First-principles data

With DFT (r2SCAN), we obtain for the (01-18) surface plane of N3 Y4 (space group R-3m, #166) a WF of 2.35 eV.
With DFT (r2SCAN), we obtain for the (301) surface plane of Cu8 Sn1 (space group I4/mmm, #139) a WF of 4.77 eV.